Relaxed structures from a DFT study of Ag on Zn's site next to a vacancy of S in ZnS (F-43m)

They can include metastable forms, forms that only their symmetry keeps from distorting, and reference structures, such as a clean host or a free molecule. Many lattices were held, and may come from another functional. Learned potentials proposed many of the starting structures, and made any amorphous part.

A supercell with the defect (1 Ag, 107 S and 107 Zn atoms, charge -1), relaxed in r2SCAN:
215
Lattice="0 16.1704 0 -16.1704 0 0 0 0 16.1704" pbc="T T T"
Zn -5.359 -0.001 0
Zn -13.56 2.61 0.039
Zn -8.082 2.684 0.005
Zn -10.8 5.37 0.011
Zn -5.385 5.382 0.004
Zn -0.009 5.365 0.009
Zn -13.486 8.089 0.005
Zn -8.072 8.098 0.009
Zn -2.687 8.086 0.005
Zn -10.788 10.785 0.004
Zn -5.342 10.828 0.01
Zn -0.001 10.811 0
Zn -8.085 13.484 0.005
Zn -10.805 16.161 0.009
Zn -2.47 13.7 0.191
Ag -0.615 15.556 0.614
S -14.909 1.261 1.338
S -9.438 1.343 1.347
S -12.156 4.014 1.338
S -14.827 6.733 1.347
S -9.433 6.737 1.346
S -4.04 6.737 1.349
S -1.345 9.439 1.345
S -6.711 9.459 1.341
S -9.433 12.131 1.349
S -3.967 12.204 1.327
S -6.731 14.825 1.345
S -3.986 1.294 1.357
S -6.719 4.021 1.353
S -1.35 4.025 1.35
S -12.149 9.451 1.353
S -14.876 12.185 1.357
S -12.145 14.82 1.35
Zn -0.192 13.701 2.47
Zn -2.47 15.979 2.47
Zn -13.516 0.03 2.676
Zn -16.141 2.655 2.676
Zn -10.798 2.688 2.689
Zn -5.347 2.652 2.681
Zn -13.482 5.372 2.689
Zn -8.075 5.378 2.688
Zn -2.682 5.374 2.682
Zn -10.792 8.095 2.688
Zn -5.378 8.096 2.689
Zn -0.005 8.086 2.686
Zn -13.518 10.824 2.681
Zn -8.075 10.792 2.689
Zn -2.684 10.812 2.684
Zn -10.796 13.488 2.682
Zn -5.358 13.486 2.684
Zn -8.085 16.165 2.686
S -12.132 1.34 4.044
S -6.728 1.339 4.033
S -1.357 1.294 3.986
S -14.83 4.038 4.044
S -9.433 4.037 4.037
S -4.035 4.032 4.035
S -12.133 6.737 4.037
S -6.731 6.74 4.036
S -1.349 6.737 4.04
S -14.831 9.443 4.033
S -9.43 9.439 4.036
S -4.031 9.449 4.031
S -12.138 12.135 4.035
S -6.721 12.139 4.031
S -1.327 12.204 3.967
S -14.876 14.814 3.986
S -9.433 14.821 4.04
S -3.967 14.843 3.967
Zn -2.681 2.652 5.347
Zn -0.01 10.828 5.342
Zn -13.518 13.49 5.347
Zn -5.342 16.16 5.342
Zn 0 -0.001 5.359
Zn -13.48 2.691 5.382
Zn -8.078 2.684 5.38
Zn -10.783 5.387 5.385
Zn -5.379 5.382 5.379
Zn -0.004 5.382 5.385
Zn -13.486 8.092 5.38
Zn -8.084 8.087 5.383
Zn -2.689 8.096 5.378
Zn -10.788 10.791 5.379
Zn -5.382 10.789 5.382
Zn -8.075 13.481 5.378
Zn -2.684 13.486 5.358
Zn -10.788 16.167 5.385
S -14.829 1.341 6.729
S -9.431 1.342 6.735
S -4.033 1.339 6.727
S -12.13 4.04 6.738
S -6.734 4.039 6.734
S -1.353 4.022 6.719
S -14.828 6.739 6.735
S -9.432 6.738 6.735
S -4.036 6.74 6.731
S -12.131 9.437 6.734
S -6.733 9.438 6.733
S -1.342 9.459 6.711
S -14.831 12.137 6.727
S -9.43 12.135 6.731
S -4.031 12.139 6.721
S -12.149 14.817 6.719
S -6.711 14.829 6.711
S -1.345 14.825 6.731
Zn -10.786 2.686 8.088
Zn -5.38 2.684 8.078
Zn -0.005 2.684 8.081
Zn -13.485 5.385 8.089
Zn -8.084 5.386 8.084
Zn -2.688 5.378 8.075
Zn -10.784 8.086 8.084
Zn -5.384 8.087 8.083
Zn -0.009 8.098 8.072
Zn -13.486 10.79 8.078
Zn -8.084 10.787 8.083
Zn -2.689 10.792 8.074
Zn -10.792 13.483 8.075
Zn -5.378 13.481 8.074
Zn -0.005 13.484 8.085
Zn -13.486 16.166 8.081
Zn -8.072 16.161 8.072
Zn -2.687 16.165 8.085
S -12.136 1.342 9.437
S -6.735 1.342 9.431
S -1.347 1.343 9.437
S -14.829 4.034 9.437
S -9.434 4.04 9.434
S -4.037 4.037 9.433
S -12.131 6.736 9.434
S -6.735 6.738 9.432
S -1.346 6.737 9.433
S -14.828 9.435 9.431
S -9.432 9.435 9.432
S -4.036 9.439 9.43
S -12.133 12.133 9.433
S -6.731 12.135 9.43
S -1.349 12.131 9.433
S -14.827 14.823 9.437
S -9.433 14.824 9.433
S -4.04 14.821 9.433
Zn -13.495 2.676 10.803
Zn -8.089 2.685 10.785
Zn -2.689 2.688 10.798
Zn -10.789 5.382 10.789
Zn -5.385 5.387 10.783
Zn -0.011 5.37 10.8
Zn -13.485 8.082 10.786
Zn -8.084 8.086 10.784
Zn -2.688 8.095 10.792
Zn -10.783 10.786 10.783
Zn -5.379 10.791 10.788
Zn -0.004 10.785 10.788
Zn -13.482 13.481 10.798
Zn -8.075 13.483 10.792
Zn -2.682 13.488 10.796
Zn -10.8 16.159 10.8
Zn -5.385 16.167 10.788
Zn -0.009 16.161 10.805
S -9.437 1.342 12.136
S -4.044 1.34 12.132
S -12.135 4.035 12.135
S -6.739 4.04 12.13
S -14.829 6.733 12.136
S -9.434 6.736 12.131
S -4.037 6.737 12.133
S -12.13 9.432 12.13
S -6.734 9.437 12.131
S -1.353 9.451 12.149
S -14.83 12.127 12.132
S -9.433 12.133 12.133
S -4.035 12.135 12.138
S -6.719 14.817 12.149
S -1.35 14.82 12.145
S -14.835 1.335 12.15
S -1.338 4.014 12.156
S -12.156 14.832 12.156
Zn -2.676 0.03 13.515
Zn -10.803 2.676 13.495
Zn -5.382 2.691 13.48
Zn -13.495 5.368 13.495
Zn -8.088 5.385 13.485
Zn -2.689 5.372 13.482
Zn -10.786 8.082 13.485
Zn -5.38 8.092 13.486
Zn -0.005 8.089 13.486
Zn -13.48 10.789 13.48
Zn -8.078 10.79 13.486
Zn -2.681 10.824 13.518
Zn -16.141 13.494 13.515
Zn -10.798 13.481 13.482
Zn -5.347 13.49 13.518
Zn -8.081 16.166 13.486
Zn -0.039 2.61 13.56
Zn -13.56 16.131 13.56
S -12.15 1.335 14.835
S -6.729 1.341 14.829
S -14.835 4.02 14.835
S -9.437 4.034 14.829
S -4.044 4.038 14.83
S -12.136 6.733 14.829
S -6.735 6.739 14.828
S -1.347 6.733 14.827
S -14.829 9.442 14.829
S -9.431 9.435 14.828
S -4.033 9.443 14.831
S -12.132 12.127 14.83
S -6.728 12.137 14.831
S -9.438 14.823 14.827
S -1.338 1.261 14.909
S -1.357 12.185 14.876
S -14.909 14.832 14.909
S -3.986 14.814 14.876
Zn -2.676 2.655 16.141
Zn -13.516 13.494 16.141
